Calculated properties

Task: estimate the rev-vdW-DF2 result for the bilayer with ZrS₂ below and ZrSSe above, AbC AcB stacking, ZrSSe layered S-Zr-Se from the bottom (stacking sequence read from the bottom up, capital letters denote anions, lattice-matched by strain) (remark: not checked against measurements; sensitive to the choice of valence shells).
Answer: spacing of the atomic planes bounding the van der Waals gap 2.989 Å